Calculated properties

When B at the Σ5 (210)[001] symmetric tilt grain boundary in bcc W (one solute atom per 0.90 nm²) is calculated with RPBE (remark: only its sign in r2SCAN was checked against measurements), the Rice-Wang change in the work of separation per solute atom (negative if embrittling) (solute at its most stable site on either fracture surface) is 0.35 eV.